an isolated pair of neutral Fe and Ba atoms, lowest electronic state found by scalar-relativistic r2SCAN => highest occupied molecular orbital energy at a separation of 1.3 Å -3.54 eV, highest occupied molecular orbital energy at a separation of 1.4 Å -2.89 eV, highest occupied molecular orbital energy at a separation of 1.5 Å -2.44 eV, highest occupied molecular orbital energy at a separation of 1.6 Å -2.13 eV, highest occupied molecular orbital energy at a separation of 1.8 Å -2.94 eV, highest occupied molecular orbital energy at a separation of 2 Å -2.92 eV